Relaxed structures from a DFT study of interstitial O at the perfect basal screw dislocation in AlN (P63mc)

They can include metastable forms and reference structures, such as a clean host or a free molecule. Learned potentials proposed many of the starting structures, and made any amorphous part.

The defect in the dipole's cell (Al288N288O, charge -2), relaxed in r2SCAN:
577
Lattice="16.2484 -14.9327 1.5532 16.1962 14.9327 -1.5536 0 0 12.4276" pbc="T T T"
N 22.712 7.185 -0.653
Al 10.132 7.755 -0.603
Al 20.923 7.771 -0.479
N 20.927 9.671 -0.456
Al 11.931 10.239 -0.459
N 20.918 4.711 -0.374
Al 11.941 5.27 -0.388
N 11.926 7.162 -0.442
N 17.318 7.177 -0.371
Al 15.525 7.763 -0.364
N 15.528 9.654 -0.366
Al 17.318 10.255 -0.36
N 15.533 4.681 -0.283
Al 17.323 5.282 -0.296
N 17.318 12.149 -0.29
Al 15.522 12.742 -0.267
N 11.926 2.18 -0.163
Al 20.913 2.811 -0.22
N 17.315 2.196 -0.118
Al 15.529 2.784 -0.131
N 15.563 -0.298 0.121
Al 17.35 0.299 0.098
N 20.948 -0.299 0.189
Al 11.96 0.278 0.157
N 3.78 2.2 0.186
Al 29.063 2.808 0.202
N 17.36 -2.78 0.291
Al 15.566 -2.196 0.266
N 10.2 -0.314 0.349
Al 22.717 0.336 0.267
N 25.403 2.201 0.327
N 11.966 -2.795 0.356
Al 20.967 -2.193 0.386
Al 10.176 -2.201 0.498
Al 7.44 2.781 0.517
N 10.165 -5.252 0.624
Al 22.767 -4.671 0.624
N 22.753 -2.777 0.597
N 7.442 4.676 0.58
Al 25.445 5.285 0.587
N 26.385 -5.285 0.922
Al 6.526 -4.67 0.932
Al 9.226 5.261 0.949
N 9.217 7.158 0.935
Al 23.636 7.771 0.874
N 6.514 -2.769 0.962
Al 26.398 -2.184 1.043
Al 23.678 2.799 1.042
N 23.65 4.704 0.97
N 20.004 7.19 1.087
Al 12.833 7.756 1.118
N 12.837 9.644 1.102
Al 20.013 10.256 1.112
N 28.182 -2.809 1.188
Al 4.723 -2.199 1.173
N 26.419 -0.305 1.189
N 9.176 2.177 1.235
N 12.845 4.675 1.192
Al 20.007 5.294 1.174
N 14.627 7.166 1.19
Al 18.215 7.772 1.175
N 18.219 9.666 1.185
Al 14.627 10.246 1.189
Al 6.477 0.32 1.307
N 18.217 4.695 1.264
Al 14.635 5.272 1.255
N 14.632 12.135 1.27
Al 18.214 12.744 1.273
N 4.716 -0.301 1.377
N 31.78 -0.297 1.436
Al 28.178 0.301 1.388
N 14.624 2.189 1.439
N 19.994 2.203 1.374
Al 12.837 2.781 1.376
Al 18.217 2.796 1.412
Al 1.113 0.306 1.463
N 14.663 -12.729 1.681
Al 18.247 -12.131 1.704
N 12.877 -0.306 1.728
N 18.253 -0.294 1.677
Al 14.656 0.289 1.656
Al 20.039 0.314 1.693
N 28.153 2.198 1.717
N 18.265 -10.231 1.845
N 14.666 -2.787 1.835
Al 18.263 -2.192 1.837
Al 4.681 2.804 1.782
N 12.877 -10.226 1.922
Al 14.665 -9.646 1.857
Al 20.053 -9.641 1.93
N 14.665 -7.745 1.916
Al 18.262 -7.16 1.933
N 18.268 -5.264 1.922
Al 14.666 -4.685 1.915
N 20.053 -2.783 1.939
Al 12.871 -2.203 1.881
Al 9.221 0.261 1.896
N 6.436 2.173 1.939
Al 26.378 2.813 1.911
N 20.058 -7.748 2.018
Al 12.864 -7.167 1.986
N 12.874 -5.268 1.996
Al 20.063 -4.677 1.997
N 23.722 -0.293 1.959
N 9.232 -2.769 2.097
N 26.368 4.707 2.079
Al 6.509 5.265 2.123
N 9.231 -7.739 2.16
Al 23.674 -7.175 2.234
N 23.681 -5.278 2.2
Al 9.244 -4.67 2.187
Al 23.685 -2.18 2.163
N 22.698 7.186 2.442
N 7.447 -5.253 2.461
Al 25.474 -4.683 2.46
N 25.462 -2.792 2.547
Al 7.449 -2.189 2.503
Al 22.695 5.279 2.523
Al 10.132 7.753 2.504
N 10.156 4.67 2.551
Al 20.915 7.774 2.622
N 20.923 9.674 2.647
Al 11.932 10.234 2.65
N 3.811 -2.78 2.725
N 7.5 -0.294 2.714
N 22.66 2.183 2.729
N 20.902 4.709 2.724
Al 11.941 5.27 2.718
N 11.927 7.163 2.664
N 17.318 7.177 2.737
Al 15.525 7.761 2.743
N 15.528 9.652 2.74
Al 17.317 10.256 2.748
Al 29.085 -2.202 2.77
Al 25.455 0.301 2.766
Al 10.15 2.784 2.777
N 15.531 4.681 2.824
Al 17.322 5.282 2.812
N 17.316 12.15 2.818
Al 15.519 12.745 2.844
N 29.099 -0.324 2.913
N 11.926 2.18 2.944
Al 20.911 2.81 2.887
N 2.018 -0.292 2.993
Al 3.798 0.311 2.98
Al 30.864 0.303 3.009
N 17.31 2.196 2.987
Al 15.526 2.785 2.975
N 17.351 -12.729 3.23
Al 15.559 -12.132 3.249
N 15.562 -0.298 3.227
Al 17.349 0.299 3.205
N 20.946 -0.299 3.294
Al 11.959 0.278 3.266
N 3.772 2.201 3.293
Al 29.065 2.783 3.292
N 15.57 -10.232 3.395
Al 17.357 -9.643 3.406
N 17.36 -2.78 3.398
Al 15.566 -2.196 3.373
Al 22.715 0.334 3.373
N 25.407 2.201 3.439
N 20.963 -10.231 3.482
Al 11.961 -9.644 3.509
N 11.952 -7.738 3.545
N 17.363 -7.746 3.478
Al 15.563 -7.164 3.472
N 15.571 -5.266 3.469
Al 17.364 -4.677 3.467
N 11.966 -2.793 3.461
Al 20.966 -2.193 3.493
N 10.2 -0.314 3.458
Al 20.967 -7.166 3.588
N 20.971 -5.271 3.567
Al 11.966 -4.688 3.556
Al 10.176 -2.203 3.609
Al 7.44 2.78 3.624
Al 25.381 5.344 3.618
Al 10.155 -7.142 3.688
N 10.168 -5.244 3.718
Al 22.765 -4.677 3.729
N 22.749 -2.786 3.698
N 7.442 4.675 3.687
N 22.759 -7.77 3.762
N 26.385 -5.288 4.03
Al 6.522 -4.665 4.036
N 23.617 4.704 4.046
N 9.217 7.157 4.042
Al 23.617 7.787 3.969
N 6.512 -2.765 4.066
Al 26.397 -2.2 4.15
Al 23.696 2.801 4.148
Al 9.226 5.261 4.057
N 20.01 7.192 4.195
Al 12.834 7.752 4.225
N 12.838 9.638 4.21
Al 20.015 10.255 4.22
N 28.185 -2.816 4.296
Al 4.721 -2.198 4.279
N 26.416 -0.333 4.293
N 9.176 2.177 4.342
N 12.845 4.674 4.3
Al 20.013 5.296 4.284
N 14.628 7.163 4.298
Al 18.218 7.771 4.283
N 18.22 9.665 4.292
Al 14.629 10.241 4.296
Al 6.476 0.318 4.415
N 18.219 4.697 4.372
Al 14.635 5.271 4.363
N 14.634 12.127 4.377
Al 18.215 12.743 4.379
N 4.714 -0.301 4.483
N 31.769 -0.294 4.548
Al 28.18 0.279 4.491
N 14.624 2.188 4.547
N 19.979 2.205 4.474
Al 12.837 2.78 4.484
Al 18.209 2.798 4.515
Al 1.102 0.309 4.574
N 28.191 2.115 4.747
N 14.671 -12.731 4.774
Al 18.234 -12.133 4.814
N 12.876 -0.308 4.836
N 18.254 -0.294 4.784
Al 14.655 0.287 4.763
Al 20.041 0.317 4.801
N 18.27 -10.233 4.946
N 14.666 -2.785 4.941
Al 18.265 -2.191 4.944
Al 4.678 2.804 4.888
N 12.869 -10.239 5.031
Al 14.656 -9.65 4.972
Al 20.055 -9.642 5.035
N 14.666 -7.745 5.023
Al 18.266 -7.158 5.037
N 18.27 -5.262 5.027
Al 14.664 -4.682 5.02
N 20.055 -2.782 5.047
Al 12.869 -2.208 4.991
N 23.707 -0.312 5.046
Al 9.22 0.26 5.004
N 6.434 2.172 5.046
N 20.06 -7.749 5.124
Al 12.862 -7.168 5.097
N 12.874 -5.267 5.099
Al 20.065 -4.676 5.103
Al 26.433 2.88 5.12
N 26.278 4.894 5.082
N 9.199 -7.679 5.221
N 9.232 -2.781 5.204
Al 6.508 5.264 5.23
Al 23.673 -7.176 5.341
N 23.678 -5.279 5.308
Al 9.243 -4.691 5.297
Al 23.68 -2.19 5.266
N 7.433 -5.242 5.566
Al 25.473 -4.688 5.569
Al 7.45 -2.197 5.61
Al 22.733 5.273 5.632
N 22.716 7.184 5.553
Al 10.131 7.75 5.612
N 25.46 -2.799 5.658
N 10.156 4.669 5.658
Al 20.927 7.768 5.733
N 3.812 -2.781 5.832
N 7.499 -0.298 5.82
N 22.611 2.188 5.813
N 20.916 4.719 5.835
Al 11.941 5.269 5.826
N 11.928 7.162 5.773
N 17.321 7.175 5.845
N 15.531 9.645 5.846
N 20.925 9.67 5.755
Al 11.933 10.225 5.758
Al 29.087 -2.211 5.884
Al 25.443 0.272 5.856
Al 10.15 2.783 5.883
N 15.533 4.681 5.932
Al 17.326 5.281 5.921
Al 15.528 7.757 5.85
Al 17.319 10.254 5.855
N 17.319 12.148 5.924
Al 15.522 12.741 5.946
N 29.096 -0.339 6.041
Al 20.888 2.82 5.983
N 2.019 -0.293 6.096
Al 3.797 0.311 6.085
Al 30.843 0.325 6.122
N 11.925 2.179 6.051
N 17.313 2.197 6.097
Al 15.527 2.784 6.083
N 17.333 -12.727 6.342
N 15.563 -0.3 6.335
Al 17.35 0.298 6.312
Al 15.524 -12.13 6.373
N 20.952 -0.297 6.402
Al 11.959 0.275 6.373
N 3.771 2.201 6.399
N 15.592 -10.228 6.493
Al 17.368 -9.642 6.505
N 17.363 -2.778 6.505
Al 15.566 -2.2 6.48
Al 22.728 0.349 6.462
Al 28.908 2.833 6.459
N 20.962 -10.231 6.589
Al 11.939 -9.652 6.643
N 11.959 -7.725 6.648
N 17.373 -7.743 6.581
Al 15.575 -7.15 6.571
N 15.576 -5.255 6.57
Al 17.367 -4.673 6.572
N 11.964 -2.807 6.569
Al 20.97 -2.19 6.6
N 10.2 -0.32 6.564
N 25.237 2.043 6.561
O 27.242 3.444 6.574
Al 20.967 -7.166 6.695
N 20.972 -5.27 6.674
Al 11.959 -4.711 6.666
Al 10.176 -2.211 6.714
Al 7.44 2.779 6.731
Al 10.144 -7.202 6.795
N 10.158 -5.275 6.83
Al 22.766 -4.674 6.838
N 22.753 -2.782 6.812
N 7.441 4.674 6.794
Al 25.486 5.272 6.808
N 22.759 -7.771 6.87
N 26.384 -5.292 7.139
Al 6.525 -4.67 7.148
N 9.216 7.155 7.15
Al 23.643 7.764 7.083
N 6.513 -2.768 7.176
Al 23.647 2.779 7.24
N 23.659 4.687 7.171
Al 9.225 5.259 7.164
Al 26.403 -2.206 7.259
N 20.014 7.19 7.305
Al 12.834 7.751 7.334
N 12.84 9.638 7.322
Al 20.017 10.252 7.327
N 28.189 -2.83 7.409
Al 4.723 -2.199 7.386
N 26.439 -0.343 7.401
N 9.176 2.175 7.448
N 12.845 4.674 7.407
Al 20.021 5.295 7.392
N 14.629 7.164 7.406
Al 18.222 7.769 7.39
N 18.221 9.664 7.4
Al 14.635 10.231 7.403
Al 6.477 0.316 7.521
N 18.225 4.696 7.481
Al 14.636 5.27 7.47
N 14.648 12.113 7.484
Al 18.217 12.741 7.486
N 4.714 -0.302 7.588
N 31.775 -0.297 7.649
Al 28.21 0.231 7.649
N 19.99 2.206 7.59
Al 12.838 2.78 7.59
Al 18.215 2.797 7.627
Al 1.106 0.308 7.676
N 14.625 2.187 7.654
N 14.611 -12.716 7.901
Al 18.232 -12.131 7.916
N 12.876 -0.312 7.941
N 18.256 -0.292 7.892
Al 14.655 0.285 7.869
Al 20.044 0.316 7.904
N 14.666 -2.791 8.049
Al 4.679 2.804 7.993
Al 26.462 2.831 8.016
N 18.269 -10.23 8.057
N 12.989 -10.113 8.144
Al 14.725 -9.607 8.071
Al 20.054 -9.641 8.143
N 14.705 -7.705 8.13
Al 18.264 -7.158 8.146
N 18.269 -5.262 8.136
Al 14.665 -4.693 8.129
Al 12.87 -2.214 8.094
Al 18.266 -2.19 8.05
Al 9.221 0.258 8.109
N 28.242 2.013 8.15
N 20.061 -7.747 8.232
Al 12.875 -7.191 8.2
N 12.875 -5.276 8.212
Al 20.064 -4.676 8.21
N 20.055 -2.782 8.153
N 23.725 -0.301 8.175
N 6.435 2.17 8.152
N 9.233 -2.785 8.312
Al 6.509 5.265 8.337
N 9.229 -7.733 8.384
Al 23.673 -7.176 8.449
N 23.679 -5.279 8.416
Al 9.248 -4.698 8.402
Al 23.69 -2.18 8.378
N 26.333 4.787 8.42
N 7.443 -5.257 8.674
Al 25.474 -4.687 8.677
Al 7.452 -2.197 8.717
Al 22.738 5.272 8.739
N 22.72 7.18 8.665
Al 10.13 7.75 8.719
N 25.464 -2.8 8.767
N 10.156 4.668 8.765
Al 20.93 7.767 8.84
N 3.814 -2.783 8.94
N 7.5 -0.3 8.927
Al 25.472 0.338 8.926
N 22.651 2.18 8.945
N 20.927 4.712 8.944
Al 11.941 5.269 8.933
N 11.927 7.161 8.88
N 20.928 9.669 8.863
Al 11.928 10.226 8.869
Al 29.099 -2.245 9.002
Al 10.151 2.782 8.99
N 15.535 4.68 9.039
Al 17.327 5.281 9.027
N 17.322 7.175 8.952
Al 15.528 7.758 8.96
N 15.532 9.648 8.96
Al 17.321 10.252 8.963
N 17.323 12.146 9.033
Al 20.909 2.812 9.099
Al 15.527 12.737 9.055
N 29.135 -0.393 9.183
N 2.022 -0.294 9.203
Al 3.8 0.31 9.191
Al 30.871 0.293 9.23
N 11.926 2.178 9.157
N 17.315 2.196 9.205
Al 15.529 2.783 9.19
N 17.338 -12.729 9.445
N 15.563 -0.3 9.441
Al 17.35 0.298 9.418
Al 15.529 -12.132 9.455
N 20.95 -0.298 9.51
Al 11.959 0.275 9.478
N 3.775 2.2 9.505
N 15.597 -10.23 9.618
Al 17.371 -9.643 9.624
N 17.362 -2.777 9.612
Al 15.566 -2.2 9.585
Al 22.723 0.33 9.581
N 25.409 2.212 9.647
Al 29.088 2.782 9.564
N 20.963 -10.231 9.697
Al 11.957 -9.661 9.693
N 17.374 -7.743 9.696
Al 15.576 -7.151 9.69
N 15.576 -5.255 9.69
Al 17.367 -4.673 9.682
N 11.965 -2.804 9.677
Al 20.968 -2.192 9.707
N 10.2 -0.319 9.67
N 11.96 -7.735 9.767
Al 20.967 -7.165 9.803
N 20.973 -5.268 9.782
Al 11.962 -4.706 9.769
Al 10.176 -2.21 9.819
Al 7.441 2.779 9.837
Al 10.156 -7.185 9.923
N 10.162 -5.268 9.945
Al 22.767 -4.671 9.944
N 22.753 -2.778 9.919
N 7.441 4.675 9.901
N 22.759 -7.77 9.978
Al 25.433 5.314 9.954
N 26.383 -5.293 10.246
Al 23.632 7.776 10.197
Al 6.528 -4.672 10.25
N 6.515 -2.771 10.282
Al 23.689 2.803 10.341
N 23.645 4.705 10.301
Al 9.226 5.26 10.271
N 9.216 7.156 10.258
Al 26.4 -2.181 10.357
N 20.014 7.189 10.411
Al 12.834 7.753 10.441
N 12.838 9.639 10.428
Al 20.018 10.253 10.433
N 28.176 -2.829 10.521
Al 4.724 -2.2 10.493
N 26.425 -0.3 10.498
N 12.845 4.673 10.513
Al 20.021 5.293 10.497
N 14.627 7.163 10.512
Al 18.222 7.769 10.497
N 18.223 9.664 10.508
Al 14.626 10.245 10.509
Al 6.478 0.317 10.627
N 9.177 2.175 10.555
N 18.226 4.695 10.587
Al 14.635 5.27 10.576
N 14.628 12.136 10.59
Al 18.219 12.741 10.594
N 4.716 -0.302 10.696
Al 28.186 0.303 10.694
N 19.996 2.205 10.698
Al 12.838 2.779 10.697
Al 18.219 2.796 10.734
N 31.789 -0.303 10.765
Al 1.117 0.304 10.786
N 14.625 2.187 10.761
N 14.69 -12.738 11.025
Al 18.237 -12.133 11.02
N 12.876 -0.308 11.048
N 18.255 -0.293 10.999
Al 14.656 0.286 10.976
Al 20.042 0.315 11.013
N 28.157 2.197 11.093
Al 4.682 2.804 11.1
N 12.881 -10.242 11.245
N 18.271 -10.234 11.169
Al 14.665 -9.649 11.169
N 14.669 -7.745 11.237
N 18.27 -5.262 11.245
Al 14.665 -4.682 11.238
N 14.666 -2.785 11.157
Al 12.87 -2.207 11.2
Al 18.265 -2.191 11.158
Al 9.221 0.259 11.215
Al 26.38 2.815 11.199
Al 20.056 -9.641 11.252
N 20.061 -7.747 11.341
Al 12.865 -7.168 11.303
Al 18.266 -7.158 11.256
N 12.875 -5.268 11.321
Al 20.065 -4.676 11.318
N 20.054 -2.782 11.26
N 23.723 -0.292 11.286
N 6.437 2.171 11.259
N 9.233 -2.779 11.419
N 26.374 4.705 11.444
Al 6.509 5.265 11.444
N 9.222 -7.714 11.511
N 23.681 -5.274 11.523
Al 9.246 -4.686 11.508
Al 23.686 -2.179 11.484
Al 23.674 -7.173 11.556
N 7.442 -5.25 11.783
Al 25.475 -4.677 11.78
Al 7.451 -2.196 11.824
N 25.465 -2.782 11.869
N 10.156 4.668 11.871
Al 22.719 5.279 11.856
N 3.815 -2.783 12.047
N 7.5 -0.299 12.034
Al 29.082 -2.193 12.09
Al 25.456 0.299 12.062
N 22.661 2.185 12.053
Al 10.15 2.783 12.097
N 29.096 -0.305 12.247
N 2.027 -0.295 12.313
Al 3.803 0.31 12.299
Al 30.868 0.301 12.329
N 17.359 -12.731 12.559
Al 15.569 -12.133 12.577
N 15.574 -10.232 12.717
Al 17.36 -9.643 12.726
N 20.963 -10.231 12.805
Al 11.965 -9.645 12.814
N 17.364 -7.745 12.799
Al 15.564 -7.164 12.79
N 15.572 -5.265 12.792
Al 17.364 -4.677 12.788
N 11.955 -7.74 12.868
Al 20.968 -7.165 12.91
N 20.973 -5.268 12.889
Al 11.965 -4.69 12.878
Al 10.157 -7.153 13.029
N 22.759 -7.77 13.083
